DFT results

## (110)-oriented SrTiO<sub>3</sub>/BaZrO<sub>3</sub> perovskite superlattice, 1 and 1 cation planes in turn, stress-free
HSE06 on r2SCAN+rVV10 geometries results
remark: not checked against measurements
total energy relative to the perovskite end members (0.5 SrTiO<sub>3</sub> + 0.5 BaZrO<sub>3</sub>): 143.9 meV per formula unit